Calculated properties

With r2SCAN meta-GGA, we obtain for Pt_Se^0 in a sheet of platinum diselenide (PtSe2) (36-atom supercell) a calculated widest gap near the Fermi level of 1.629 eV and a calculated gap between filled and empty levels of 1.629 eV.
With HSE06@PBE, we obtain for a 2D sheet of Al2SeS a calculated widest gap near the Fermi level of 2.869 eV and a calculated gap between filled and empty levels of 2.869 eV.
Calculations on A-type Lu2O3 (P-3m1) (under -1.5% of biaxial strain in the (0001) plane) with PBE0 yield a calculated widest gap near the Fermi level of 6.406 eV and a calculated gap between filled and empty levels of 6.406 eV. Experiment gives unstrained Lu2O3 (cubic, Ia-3) a band gap of 5.8 eV.
Calculations on Sb substituting for Se in GeSSe (Cc) (8.33% Sb) with HSE06@PBE (remark: doubtful) yield a calculated widest gap near the Fermi level of 0.975 eV.
Calculations on a neutral N vacancy in Mg3NH3 (Pm-3m) (56-atom cell) with DFT (PBE) (remark: doubtful: a missing or small moment may come from starting with too little spin, or none) yield a calculated widest gap near the Fermi level of 2.560 eV and a calculated gap between filled and empty levels of 0.000 eV.
With HSE06@PBE, we obtain for Sb_Si in Al2GeSiO7 (Cm, #8) (1/4 substitution) a calculated widest gap near the Fermi level of 2.338 eV, a calculated gap between filled and empty levels of 1.725 eV, a net spin moment of the cell of 1 μB and a largest spin moment on one atom of 0.190 μB.
With HSE06 hybrid DFT, we obtain for Sc2In3Al3N8 (Cm) a calculated widest gap near the Fermi level of 2.720 eV and a calculated gap between filled and empty levels of 2.720 eV.
With DFT (PBEsol), we obtain for N_S (site 4 of 8) in Na3LiS4 (P3m1, #156) (4.17% N substitution) a calculated widest gap near the Fermi level of 0.469 eV and a calculated gap between filled and empty levels of 0.000 eV.